DFT results

ordered GaI$_{0.5}$Cl$_{3.5}$ (C2) by r²SCAN+D4 => energy of formation -1.11 eV/atom